Computed values

PBEsol predicts that Mg3TeS2 in No. 36 (remark: doubtful) has an orientationally averaged effective hole mass (harmonic average) of 0.744 m₀.